DFT results

| Formula | Space group | System | Functional | Result |
|---|---|---|---|---|
| Ti6Al2C | Fm-3m | - | HSE06 hybrid DFT | volume per atom 15 Å³ per atom |
| In4AlN5 | Imm2 | +1.2% axial strain in the [010] direction | r2SCAN meta-GGA | total energy per atom referenced to zero strain 1.152 meV atom⁻¹; uniaxial stress σ (positive in tension) 2.123 GPa |